Simulation summary

[WC] LiRuZn2 (Fm-3m): average DOS within approximately ±0.2 eV of the Fermi level = 0.469 states/eV per atom, average vF = 5.004 10⁵ m/s